Simulation summary

epsilon-Ti2N [P42/mnm], (101) surface, 7.7 Å film
functional: HSE06 hybrid DFT
density of states within about 0.2 eV of the Fermi level: 0.522 states/eV per atom

Si2GeSn [I212121], Pb substituting for Si (next to 2 Ge and 2 Si), 1 in 16
functional: GGA-PBEsol
substitution energy: 0.73 eV